DFT results

Formula & Space group & Case & Theory & Remark & Result \\
\hline
m-HfO$_{2}$ & - & vacancy on the O sublattice adjacent to a vacancy on the Hf sublattice, O site type: 3 × Hf at mean 2.08 Å, spin polarization 0 μB at q = -2 and 1 μB at q = -3, metastable minimum used for q = -3 & DD-r2SCAN + one-dimensional multiphonon theory with HSE06 coupling & from an extrapolated curve; such values missed their lab check badly, and real capture can be far faster & direct nonradiative multiphonon electron capture cross section at room temperature, initial charge state -2 9.4e-20 cm² \\
rutile TiO2 & P42/mnm & Tc on Ti's site, net spin 1 μB at charge +2 and 2 μB at charge +1 & r2SCAN + one-dimensional multiphonon theory with HSE06 coupling & depends on the cell's size; from an extrapolated curve; other routes probably dominate; such values missed their lab check badly, and real capture can be far faster & direct nonradiative multiphonon electron capture cross section at room temperature, initial charge state +2 2.3e-20 cm² \\
Si-I & - & Cr interstitial adjacent to Al at a substitutional site, total magnetic moment 4 μB for q = +1 and 5 μB for q = 0 & r2SCAN + one-dimensional multiphonon theory with HSE06 coupling & from an extrapolated curve; such values missed their lab check badly, and real capture can be far faster & σ$_{p}$(T = 300 K) for direct multiphonon capture of a hole at a defect of charge 0 1.8e-15 cm² \\
wurtzite AlN & P63mc & Zn on Al's site next to a vacancy of Al, net spin 3 μB at charge +1 and 2 μB at charge 0 & DD-r2SCAN + one-dimensional multiphonon theory with HSE06 coupling & the same atoms are lower as another defect; the spin is unsure; may be a broken-symmetry spin state; from an extrapolated curve; near or past the s-wave limit, so it only shows fast capture; such values missed their lab check badly, and real capture can be far faster & σ$_{p}$(T = 300 K) for direct multiphonon capture of a hole at a defect of charge 0 3.1e-14 cm² \\
alpha-Al$_{2}$O$_{3}$ & - & vacancy on the O sublattice adjacent to a substitutional Mg impurity at the Al site, total magnetic moment 0 μB for q = +1 and 1 μB for q = 0 & HSE06 + one-dimensional multiphonon theory & depends on where the coupling is taken; such values missed their lab check badly, and real capture can be far faster & σ$_{p}$(T = 300 K) for direct multiphonon capture of a hole at a defect of charge 0 1.6e-23 cm²; σ$_{p}$(T = 150 K) for direct multiphonon capture of a hole at a defect of charge 0 6.5e-24 cm²; σ$_{p}$(T = 450 K) for direct multiphonon capture of a hole at a defect of charge 0 7.8e-23 cm²; nonradiative hole capture coefficient at room temperature, direct multiphonon emission, for a centre initially in charge state 0 1.3e-16 cm³/s; E$_{a}$(σ$_{p}$) near 300 K, q = 0 before capture 0.07 eV \\
4H-SiC & - & C self-interstitial adjacent to a substitutional Mg impurity at the Si site, quasi-cubic (k) Si site, total magnetic moment 1 μB for q = +1 and 0 μB for q = 0, metastable configuration for q = +1 & r2SCAN + one-dimensional multiphonon theory with HSE06 coupling & one charge would lose its carrier to a band; such values missed their lab check badly, and real capture can be far faster & σ$_{p}$(T = 300 K) for direct multiphonon capture of a hole at a defect of charge 0 3.7e-15 cm² \\
zinc-blende GaAs & F-43m & interstitial Ru, net spin 1 μB at charge +1 and 2 μB at charge 0 & HISS + one-dimensional multiphonon theory with HSE06 coupling & from an extrapolated curve; other routes probably dominate; such values missed their lab check badly, and real capture can be far faster & σ$_{p}$(T = 300 K) for direct multiphonon capture of a hole at a defect of charge 0 1.6e-22 cm² \\
β-Si$_{3}$N$_{4}$ & - & substitutional C impurity at the Si site adjacent to a substitutional C impurity at the Si site, net magnetization 0 μB (q = -2), 1 μB (q = -3), metastable geometry for q = -2 & DD-r2SCAN + one-dimensional multiphonon theory with HSE06 coupling & it has rearranged away from the named sites; one charge is never the lowest (negative U); the carrier changes its orbital on the way; one vibration describes it poorly; from an extrapolated curve; the repulsion is overstated; such values missed their lab check badly, and real capture can be far faster & direct nonradiative multiphonon electron capture cross section at room temperature, initial charge state -2 3e-20 cm² \\
low quartz (SiO$_{2}$) & - & substitutional F impurity at the O site adjacent to a substitutional C impurity at the O site, total magnetic moment 0 μB for q = +1 and 1 μB for q = 0 & r2SCAN + one-dimensional multiphonon theory with HSE06 coupling & depends on where the coupling is taken; such values missed their lab check badly, and real capture can be far faster & σ$_{p}$(T = 300 K) for direct multiphonon capture of a hole at a defect of charge 0 2.5e-15 cm² \\
wurtzite GaN & P6$_{3}$mc & substitutional Zn impurity at the Ga site adjacent to a substitutional Fe impurity at the Ga site, net magnetization 4 μB (q = 0), 5 μB (q = -1), metastable geometry for q = 0 & DD-r2SCAN + one-dimensional multiphonon theory with HSE06 coupling & from an extrapolated curve; such values missed their lab check badly, and real capture can be far faster & σ$_{p}$(T = 300 K) for direct multiphonon capture of a hole at a defect of charge -1 5.5e-15 cm² \\